DFT results

[r²SCAN+SOC] La6GeTe3S2 (C2/m, no. 12), P_Te (site 2 of 2), 1/9 substitution (remark: doubtful: it includes the strain energy of another functional's geometry): substitution energy = 0.23 eV
[r²SCAN] NaCl-type stannous telluride, Nb_Sn, 1/16 substitution: substitution energy = 0.91 eV
[r²SCAN] Ca2MgPd3Sb4 (P-4m2), Cd substituting for Ca, 1 in 8: substitution energy = 3.03 eV
[GGA-PBEsol] InAs (indium monoarsenide), Ca_In, 1/16 substitution (remark: doubtful): substitution energy = -0.21 eV
[rev-vdW-DF2] Ca5Ir3O12 (P-62m, no. 189), Se_O (4-fold site), 1/24 substitution (remark: doubtful: it includes the strain energy of another functional's geometry): substitution energy = 3.01 eV
[r²SCAN+SOC] AlB2-type titanium diboride, Li_Ti, 1/8 substitution: substitution energy = 3.44 eV
[GGA-PBEsol] BaMgSiS4 (P21/m, no. 11), Cs_Ba, 1/4 substitution: substitution energy = 2.75 eV
[HSE] Sc2Pd2Ge (C2/c, no. 15), Cu_Pd, 1/12 substitution: substitution energy = 1.22 eV
[TM] CaRuPd2Ga4 (R-3m), Sr substituting for Ca, 1 in 4 (remark: doubtful: it includes the strain energy of another functional's geometry): substitution energy = 0.01 eV
[GGA-PBEsol] CoPdP (P4/nmm, no. 129), Rh_Co, 1/8 substitution: substitution energy = 0.22 eV
[PET-OMAD-S (machine-learned potential)] TaP (tantalum monophosphide) (I41md, no. 109), Te_P, 1/18 substitution: substitution energy = 2.79 eV
[HSE] ZrTi2TaN4 (P2/m), V substituting for Ta, 1 in 4: substitution energy = -1.00 eV